Computed values

r²SCAN gives Zn$_4$Cu$_6$VTa (space group I4/mmm) (at 10 GPa) a lowest ω$_{opt}$(Γ) (< 0 if imaginary) of 97.34 cm^-1.

PET-OMat-S (machine-learned potential) predicts that Co$_4$Mn$_3$Ge (space group I4/mmm) has a lowest ω$_{opt}$(Γ) (< 0 if imaginary) of 164.5 cm^-1.